Task: estimate the PBE result for Ta3Nb3As2P4 [Imm2, No. 44] (1 + 1 superlattice).
Answer: E_f -0.86 eV per atom

Q: What does HSE06@PBE give for Y2TaNbO8 [P-4m2] (1 + 1 superlattice)?
A: The calculated bandgap energy is 3.87 eV.

Q: What does MACE-MPA-0 (machine-learned potential) give for CoNiSi4 [R-3m, No. 166]?
A: The atomic volume is 13.1 Å^3/atom.

Task: estimate the PBEsol result for AgCuPdSn [Pm].
Answer: E_f -0.18 eV per atom

Task: estimate the PBE result for LaNi2Ge2 [I4/mmm, No. 139].
Answer: average DOS within approximately ±0.4 eV of the Fermi level 0.769 states/eV per atom

Q: What does HSE06+D3(BJ)-ATM give for a two-dimensional crystal of HfSe2 (two layers, turned 180°, Se over a deeper Se) (remark: doubtful)?
A: The EA is 4.85 eV.

Task: estimate the HSE06 result for a two-dimensional crystal of Cr2Se2Te.
Answer: maximum site-projected spin moment 3.351 Bohr magnetons

Task: estimate the LDA result for TaMoSe2S2 [P3m1] (4 + 4 superlattice).
Answer: calculated bandgap energy 0.00 eV